Computed values

Task: estimate the HSE06 result for rhombohedral Ca₂AuO₂Cl in R-3m, rhombohedral (biaxial ε∥ = +2%, (0001) plane).
Answer: volume per atom 19.6 A^3/atom

Q: What does PET-OMat-S (machine-learned potential) give for FePd2Co2Pt4 in Cm?
A: The volume per atom is 14.3 A^3/atom.

Q: What does PBEsol give for tetragonal SnPb₄SeTe₄ in I4/mmm, tetragonal?
A: The volume per atom is 32.1 A^3/atom.

Q: What does HSE03 give for monoclinic Y₄CNS₂ in P2/m, monoclinic (biaxial ε∥ = -0.8%, (001) plane)?
A: The volume per atom is 18.0 A^3/atom.